Computed values

rev-vdW-DF2 gives the reaction Ti(N(CH3)2)2(NH)Cl2* → Ti(N(CH3)2)2Cl2* + NH* on N/Ti-terminated TiN(100) (remark: this method missed its lab check) an activation barrier relative to the adsorbed reactant of 2.18 eV. optB88-vdW//rev-vdW-DF2 gives the reaction CH2NH* → CH2N* + H* on Si-terminated TaSi2(10-12) (remark: the same calculation in rev-vdW-DF2 missed its lab check; the surface itself rearranges) an activation barrier relative to the adsorbed reactant of 0.94 eV and a transition-state energy referenced to the vapor-phase reactant of -1.13 eV. RPBE//rev-vdW-DF2 predicts that the elementary step CHCHC* → CHC* + CH* on Rh(111) at an I precoverage of 4.0 nm⁻² (A = 1.01 nm²) has an activation barrier relative to the adsorbed reactant of 1.24 eV, a reverse reaction barrier with respect to separately adsorbed products of 0.94 eV and a difference in gas-referenced transition-state energy between the covered and clean surfaces (covered − clean) of 0.83 eV. rev-vdW-DF2 gives CH2C(C)CCHCHC* → CCHCHC* + CH2CC* on Ru(0001) (remark: this method missed its lab check) an activation barrier relative to the adsorbed reactant of 0.71 eV. r²SCAN+rVV10//rev-vdW-DF2 predicts that the reaction COOH* → CO* + OH* on Mo(111) (remark: the same calculation in rev-vdW-DF2 missed its lab check) has an activation barrier relative to the adsorbed reactant of 0.22 eV. RPBE//rev-vdW-DF2 predicts that the reaction Al(N(CH3)2)3Cl* → Al(N(CH3)2)2Cl* + N(CH3)2* on Al-terminated θ-CuAl2(001) has an activation barrier relative to the adsorbed reactant of 0.51 eV. r²SCAN+rVV10//rev-vdW-DF2 gives the surface dissociation step C2H6* + * → C2H5* + H* on Al/Ir-terminated IrAl(110) (remark: the same calculation in rev-vdW-DF2 missed its lab check) an activation barrier relative to the adsorbed reactant of 0.49 eV and a transition-state energy referenced to the vapor-phase reactant of 0.23 eV. r²SCAN+rVV10//rev-vdW-DF2 predicts that bromine transfer from adsorbed Ta(NH3)Br2 to the N-terminated ε-TaN(10-11) surface to form adsorbed Ta(NH3)Br (remark: the same calculation in rev-vdW-DF2 missed its lab check) has an activation barrier relative to the adsorbed reactant of 0.11 eV. optB88-vdW//rev-vdW-DF2 gives the reaction Zn(Me-amd)* → Zn* + Me-amd* on Cu(111) (Me-amd: N,N'-dimethylacetamidinate) (remark: the same calculation in rev-vdW-DF2 missed its lab check; the saddle has no imaginary mode on a rigid slab) an activation barrier relative to the adsorbed reactant of 0.04 eV. r²SCAN+rVV10//rev-vdW-DF2 gives dissociation of adsorbed CH3CH2CH2CH2 into CH3CH2CH2CH* and H* on Si-terminated Mo3Si(110) (remark: the same calculation in rev-vdW-DF2 missed its lab check) an activation barrier relative to the adsorbed reactant of 1.08 eV. RPBE//rev-vdW-DF2 predicts that the reaction C2H4* → CH2CH* + H* on Si-terminated IrSi(011) (axes b < a < c) has an activation barrier relative to the adsorbed reactant of 0.77 eV and a transition-state energy referenced to the vapor-phase reactant of 0.30 eV. rev-vdW-DF2 predicts that the elementary step SiHCH2CHCH2* → CH2CHCH2* + SiH* on Si-terminated PtSi(011) (b < a < c setting) (remark: this method missed its lab check; the saddle has no imaginary mode on a rigid slab) has an activation barrier relative to the adsorbed reactant of 0.61 eV. RPBE//rev-vdW-DF2 gives the forward step Ni(CH3N(CH2)CH2CH2N(CH3)CH3)* → Ni* + CH3N(CH2)CH2CH2N(CH3)CH3* on the mixed Ni/Si-terminated NiSi(111) surface (remark: the surface itself rearranges) an activation barrier relative to the adsorbed reactant of 0.96 eV. r²SCAN+rVV10//rev-vdW-DF2 gives *AlH → *Al + *H on the mixed Al/Co-terminated CoAl(110) surface (remark: the same calculation in rev-vdW-DF2 missed its lab check; the slab's lower magnetic state isn't used) an activation barrier relative to the adsorbed reactant of 0.16 eV. RPBE//rev-vdW-DF2 gives the dissociation of adsorbed CH2CCH2 into adsorbed CH2CCH and H on Ir(111) an activation barrier relative to the adsorbed reactant of 0.47 eV and a transition-state energy referenced to the vapor-phase reactant of -1.10 eV. r²SCAN+rVV10//rev-vdW-DF2 predicts that the dissociation step SiH3SiH(a) → SiH3(a) + SiH(a) on the Si-terminated C49-TiSi2(021) slab (bulk cell with a < c < b) (remark: the same calculation in rev-vdW-DF2 missed its lab check) has an activation barrier relative to the adsorbed reactant of 0.49 eV. RPBE//rev-vdW-DF2 predicts that dissociation of adsorbed SiCl2CH3 into SiClCH3* and Cl* on Si-terminated CoSi2(111) has an activation barrier relative to the adsorbed reactant of 0.24 eV. RPBE//rev-vdW-DF2 gives the dissociation of SiIN(CH3)2* into SiN(CH3)2* and I* on Si-terminated hexagonal MoSi2(10-11) (remark: the saddle has no imaginary mode on a rigid slab) an activation barrier relative to the adsorbed reactant of 0.32 eV. rev-vdW-DF2 gives Al(CH2CHCH2)(CH3)* → Al(CH2CHCH2)* + CH3* on Al/Ni-terminated NiAl(110) (remark: this method missed its lab check) an activation barrier relative to the adsorbed reactant of 0.67 eV. r²SCAN+rVV10//rev-vdW-DF2 predicts that CH2CH* → CH2* + CH* on Al/Rh-terminated RhAl(110) (remark: the same calculation in rev-vdW-DF2 missed its lab check; the saddle has no imaginary mode on a rigid slab) has an activation barrier relative to the adsorbed reactant of 1.69 eV. optB88-vdW//rev-vdW-DF2 gives the ligand-loss step Al(N(CH3)2)3Cl(ad) → Al(N(CH3)2)2Cl(ad) + N(CH3)2(ad) on the Al/Sc-terminated Al3Sc(111) slab (remark: the same calculation in rev-vdW-DF2 missed its lab check) an activation barrier relative to the adsorbed reactant of 0.73 eV. optB88-vdW//rev-vdW-DF2 gives the reaction AlH(N(CH3)2)* → Al(N(CH3)2)* + H* on Al-terminated RuAl(100) (remark: the same calculation in rev-vdW-DF2 missed its lab check) an activation barrier relative to the adsorbed reactant of 0.86 eV.